DFT results

vacancy-compensated Sr-doped Hf0.75Zr0.25O2 (monoclinic, P21/c) with 6.25% Sr on cation sites and 3.12% vacancies on O sites, stress-free, one quasi-random Hf23Zr7Sr2O62 cell / PBEsol (remark: not checked against measurements) / shortest edge of the pseudocubic cell 5.113 Å / middle edge of the pseudocubic cell 5.222 Å / longest edge of the pseudocubic cell 5.292 Å
polar orthorhombic (Pca21) HfO2, clamped to the polar phase's (011) plane at -2% biaxial strain, in its own lowest orientation / PBEsol (remark: not checked against measurements) / shortest edge of the pseudocubic cell 5.023 Å / middle edge of the pseudocubic cell 5.032 Å / longest edge of the pseudocubic cell 5.124 Å
non-polar orthorhombic HfO2 (space group Pbcn) co-doped with 6.25 cat.% Al and 6.25 cat.% Ta, stress-free, one quasi-random Hf28Al2Ta2O64 cell / r²SCAN+rVV10 (remark: not checked against measurements) / shortest edge of the pseudocubic cell 4.866 Å / middle edge of the pseudocubic cell 5.160 Å / longest edge of the pseudocubic cell 5.670 Å
lanthanum-doped tetragonal ZrO2 (space group P42/nmc) with La on 6.25% of its cation sites and compensating vacancies on 1.56% of its O sites, clamped to the polar phase's (111) plane at -1% biaxial strain, in its own lowest orientation, one quasi-random Zr30La2O63 cell / r²SCAN (remark: not checked against measurements; the tetragonal cell is distorted, and is tetragonal only on average) / shortest edge of the pseudocubic cell 5.131 Å / middle edge of the pseudocubic cell 5.136 Å / longest edge of the pseudocubic cell 5.256 Å
(Lu, Ta) co-doped monoclinic ZrO2 (P21/c) with 3.12% Lu and 3.12% Ta on the cation sites, stress-free, one quasi-random Zr30LuTaO64 cell / r²SCAN+rVV10 (remark: not checked against measurements) / shortest edge of the pseudocubic cell 5.127 Å / middle edge of the pseudocubic cell 5.231 Å / longest edge of the pseudocubic cell 5.286 Å
beryllium-doped tetragonal HfO2 (space group P42/nmc) with Be on 3.12% of its cation sites and compensating vacancies on 1.56% of its O sites, stress-free, one quasi-random Hf31BeO63 cell / PBEsol (remark: not checked against measurements; the tetragonal cell is distorted, and is tetragonal only on average) / shortest edge of the pseudocubic cell 5.050 Å / middle edge of the pseudocubic cell 5.056 Å / longest edge of the pseudocubic cell 5.164 Å
Ce-doped monoclinic HfO2 (P21/c) with 6.25% of cation sites substituted, clamped to the polar phase's (111) plane at 0% biaxial strain, in its own lowest orientation, one quasi-random Hf30Ce2O64 cell / r²SCAN (remark: not checked against measurements; the monoclinic phase is strongly distorted) / shortest edge of the pseudocubic cell 5.078 Å / middle edge of the pseudocubic cell 5.199 Å / longest edge of the pseudocubic cell 5.427 Å
tetragonal (P42/nmc) HfO2 with Cr on 12.5% of the cation sites and compensating vacancies on 3.12% of the O sites, stress-free, one quasi-random Hf28Cr4O62 cell / r²SCAN+rVV10 (remark: not checked against measurements; the tetragonal cell is distorted, and is tetragonal only on average) / shortest edge of the pseudocubic cell 5.026 Å / middle edge of the pseudocubic cell 5.063 Å / longest edge of the pseudocubic cell 5.109 Å
tetragonal (P42/nmc) ZrO2 with Y on 12.5% of the cation sites and compensating vacancies on 3.12% of the O sites, with the dopants filling adjacent cation planes in turn, normal to the polar phase's b axis, stress-free, Zr28Y4O62 cell / r²SCAN+rVV10 / shortest edge of the pseudocubic cell 5.130 Å / middle edge of the pseudocubic cell 5.133 Å / longest edge of the pseudocubic cell 5.161 Å
HfO2:Zr (antipolar Pbca, 75% of cation sites, adjacent cation planes ⊥ polar-phase b filled sequentially), stress-free, Zr24Hf8O64 cell / r²SCAN / shortest edge of the pseudocubic cell 5.036 Å / middle edge of the pseudocubic cell 5.089 Å / longest edge of the pseudocubic cell 5.259 Å
Ge-doped t-ZrO2 (P42/nmc, 6.25% Ge on cation sites), clamped to the polar phase's (001) plane at -2% biaxial strain, in its own lowest orientation, one quasi-random Zr30Ge2O64 cell / r²SCAN (remark: not checked against measurements) / shortest edge of the pseudocubic cell 4.952 Å / middle edge of the pseudocubic cell 5.129 Å / longest edge of the pseudocubic cell 5.212 Å
Hf0.5Zr0.5O2 in the centrosymmetric, antipolar orthorhombic Pbca structure, clamped to the polar phase's (001) plane at +3% biaxial strain, in its own lowest orientation, one quasi-random Hf16Zr16O64 cell / PBEsol (remark: not checked against measurements) / shortest edge of the pseudocubic cell 4.883 Å / middle edge of the pseudocubic cell 5.185 Å / longest edge of the pseudocubic cell 5.400 Å
tetragonal P42/nmc phase of Hf0.5Zr0.5O2 with 3.12% of the O sublattice left vacant without charge compensation, clamped to the polar phase's (111) plane at -2% biaxial strain, in its own lowest orientation, one quasi-random Hf16Zr16O62 cell / r²SCAN+rVV10 (remark: not checked against measurements; the tetragonal cell is distorted, and is tetragonal only on average; the atoms moved further after the cell was relaxed, which leaves some stress) / shortest edge of the pseudocubic cell 5.048 Å / middle edge of the pseudocubic cell 5.048 Å / longest edge of the pseudocubic cell 5.195 Å
vacancy-compensated Gd-doped ZrO2 (monoclinic, P21/c) with 12.5% Gd on cation sites and 3.12% vacancies on O sites, clamped to the polar phase's (111) plane at +2% biaxial strain, in its own lowest orientation, one quasi-random Zr28Gd4O62 cell / PBEsol (remark: not checked against measurements) / shortest edge of the pseudocubic cell 5.036 Å / middle edge of the pseudocubic cell 5.168 Å / longest edge of the pseudocubic cell 5.357 Å
tetragonal (P42/nmc) ZrO2 with Al on 12.5% of the cation sites and Ta on 12.5% of the cation sites, stress-free, one quasi-random Zr24Al4Ta4O64 cell / PBEsol (remark: not checked against measurements; the tetragonal cell is distorted, and is tetragonal only on average) / shortest edge of the pseudocubic cell 5.000 Å / middle edge of the pseudocubic cell 5.033 Å / longest edge of the pseudocubic cell 5.226 Å
vacancy-compensated Ba-doped ZrO2 (monoclinic, P21/c) with 6.25% Ba on cation sites and 3.12% vacancies on O sites, clamped to the polar phase's (001) plane at +2% biaxial strain, in its own lowest orientation, one quasi-random Zr30Ba2O62 cell / LDA (remark: not checked against measurements) / shortest edge of the pseudocubic cell 5.112 Å / middle edge of the pseudocubic cell 5.123 Å / longest edge of the pseudocubic cell 5.359 Å
Pca2₁ Hf0.5Zr0.5O2 with 6.25% Al on cation sites, compensated by vacancies on 1.56% of O sites, clamped to the polar phase's (111) plane at -1% biaxial strain, in its own lowest orientation, one quasi-random Hf15Zr15Al2O63 cell / r²SCAN+rVV10 (remark: not checked against measurements) / shortest edge of the pseudocubic cell 5.012 Å / middle edge of the pseudocubic cell 5.029 Å / longest edge of the pseudocubic cell 5.221 Å
tetragonal (P42/nmc) ZrO2:Al,F with Al at a cation-site fraction of 6.25% and F at an anion-site fraction of 3.12%, stress-free, one quasi-random Zr30Al2O62F2 cell / HSE06 (remark: not checked against measurements) / shortest edge of the pseudocubic cell 5.062 Å / middle edge of the pseudocubic cell 5.068 Å / longest edge of the pseudocubic cell 5.213 Å
tetragonal (P42/nmc) Hf0.5Zr0.5O2 with Lu on 18.8% of the cation sites and compensating vacancies on 4.69% of the O sites, stress-free, one quasi-random Hf13Zr13Lu6O61 cell / r²SCAN+rVV10 (remark: not checked against measurements; nearer to cubic than to tetragonal) / shortest edge of the pseudocubic cell 5.105 Å / middle edge of the pseudocubic cell 5.112 Å / longest edge of the pseudocubic cell 5.117 Å
Sn:HfO2, tetragonal P42/nmc, 6.25% cation-site substitution with 3.12% O-site vacancies that are not charge-compensated, stress-free, one quasi-random Hf30Sn2O62 cell / r²SCAN (remark: not checked against measurements) / shortest edge of the pseudocubic cell 5.071 Å / middle edge of the pseudocubic cell 5.076 Å / longest edge of the pseudocubic cell 5.220 Å
tetragonal (P42/nmc) ZrO2 with Ce on 6.25% of the cation sites, clamped to the polar phase's (111) plane at +3% biaxial strain, in its own lowest orientation, one quasi-random Zr30Ce2O64 cell / r²SCAN+rVV10 (remark: not checked against measurements; the tetragonal cell is distorted, and is tetragonal only on average) / shortest edge of the pseudocubic cell 5.141 Å / middle edge of the pseudocubic cell 5.180 Å / longest edge of the pseudocubic cell 5.286 Å
baddeleyite-type (P21/c) ZrO2 with 12.5% Mo substitution and 6.25% charge-compensating vacancies, both as a share of cation sites, stress-free, one quasi-random Zr26Mo4O64 cell / PBEsol (remark: not checked against measurements) / shortest edge of the pseudocubic cell 5.088 Å / middle edge of the pseudocubic cell 5.182 Å / longest edge of the pseudocubic cell 5.318 Å
Ge-doped monoclinic Hf0.5Zr0.5O2 (P21/c) with 6.25% of cation sites substituted, clamped to the polar phase's (001) plane at 0% biaxial strain, in its own lowest orientation, one quasi-random Hf15Zr15Ge2O64 cell / r²SCAN (remark: not checked against measurements) / shortest edge of the pseudocubic cell 5.028 Å / middle edge of the pseudocubic cell 5.281 Å / longest edge of the pseudocubic cell 5.302 Å
(Lu, Ta) co-doped monoclinic HfO2 (P21/c) with 6.25% Lu and 6.25% Ta on the cation sites, stress-free, one quasi-random Hf28Lu2Ta2O64 cell / PBEsol (remark: not checked against measurements) / shortest edge of the pseudocubic cell 5.101 Å / middle edge of the pseudocubic cell 5.178 Å / longest edge of the pseudocubic cell 5.274 Å
tetragonal (P42/nmc) ZrO2 with La on 6.25% of the cation sites and Mo on 3.12% of the cation sites, stress-free, one quasi-random Zr29La2MoO64 cell / HSE06 (remark: not checked against measurements) / shortest edge of the pseudocubic cell 5.114 Å / middle edge of the pseudocubic cell 5.138 Å / longest edge of the pseudocubic cell 5.222 Å
Pca2₁ ZrO2, clamped to the polar phase's (001) plane at +1% biaxial strain, in its own lowest orientation / PBEsol (remark: not checked against measurements) / shortest edge of the pseudocubic cell 5.021 Å / middle edge of the pseudocubic cell 5.101 Å / longest edge of the pseudocubic cell 5.309 Å
Pca2₁ ZrO2 with 6.25% Al on cation sites, compensated by vacancies on 1.56% of O sites, clamped to the polar phase's (001) plane at +3% biaxial strain, in its own lowest orientation, one quasi-random Zr30Al2O63 cell / LDA (remark: not checked against measurements) / shortest edge of the pseudocubic cell 4.897 Å / middle edge of the pseudocubic cell 5.150 Å / longest edge of the pseudocubic cell 5.345 Å
monoclinic (P21/c) Hf0.5Zr0.5O2 with Si on 6.25% of the cation sites and uncompensated vacancies on 3.12% of the O sites, stress-free, one quasi-random Hf15Zr15Si2O62 cell / r²SCAN+rVV10 (remark: not checked against measurements) / shortest edge of the pseudocubic cell 5.110 Å / middle edge of the pseudocubic cell 5.112 Å / longest edge of the pseudocubic cell 5.331 Å
aluminum-doped tetragonal HfO2 (space group P42/nmc) with Al on 6.25% of its cation sites and compensating vacancies on 1.56% of its O sites, clamped to the polar phase's (001) plane at -2% biaxial strain, in its own lowest orientation, one quasi-random Hf30Al2O63 cell / r²SCAN+rVV10 (remark: not checked against measurements; the tetragonal cell is distorted, and is tetragonal only on average) / shortest edge of the pseudocubic cell 4.898 Å / middle edge of the pseudocubic cell 5.118 Å / longest edge of the pseudocubic cell 5.195 Å
europium-doped tetragonal Hf0.5Zr0.5O2 (space group P42/nmc) with Eu on 6.25% of its cation sites and compensating vacancies on 1.56% of its O sites, stress-free, one quasi-random Hf15Zr15Eu2O63 cell / PBEsol (remark: not checked against measurements) / shortest edge of the pseudocubic cell 5.090 Å / middle edge of the pseudocubic cell 5.097 Å / longest edge of the pseudocubic cell 5.165 Å
tetragonal (P42/nmc) ZrO2 with Y on 6.25% of the cation sites, compensating vacancies on 1.56% of the O sites and uncompensated vacancies on 1.56% of the O sites, stress-free, one quasi-random Zr30Y2O62 cell / LDA (remark: not checked against measurements) / shortest edge of the pseudocubic cell 5.042 Å / middle edge of the pseudocubic cell 5.052 Å / longest edge of the pseudocubic cell 5.094 Å
vacancy-compensated Y-doped Hf0.5Zr0.5O2 (monoclinic, P21/c) with 18.8% Y on cation sites and 4.69% vacancies on O sites, stress-free, one quasi-random Hf13Zr13Y6O61 cell / r²SCAN+rVV10 / shortest edge of the pseudocubic cell 5.187 Å / middle edge of the pseudocubic cell 5.217 Å / longest edge of the pseudocubic cell 5.327 Å